Calculated properties

| compound | space group | method | result |
|---|---|---|---|
| rhombohedral SScSeZr | R3m, No. 160 | r2SCAN meta-GGA | field gradient Vzz (Sc) -0.90 ×10²¹ V/m²; field gradient's asymmetry (Sc) 0.00; quadrupole coupling size (Sc) 4.78 MHz; highest NQR line (Sc) 1.02 MHz; field gradient Vzz (Zr) 1.18 ×10²¹ V/m²; field gradient's asymmetry (Zr) 0.00 |
| orthorhombic MoO4Sn | Cmmm, No. 65 | r2SCAN meta-GGA | volume 11.8 Å³ per atom |
| hexagonal Co6VW | P-6m2, No. 187 | r2SCAN meta-GGA | nearest neighbours (Co–Co) 2.44 Å; nearest neighbours (V–Co) 2.50 Å; nearest neighbours (W–Co) 2.51 Å |
| tetragonal RuScSi2Y | I-4m2, No. 119 | r2SCAN meta-GGA | formation energy -0.84 eV per atom |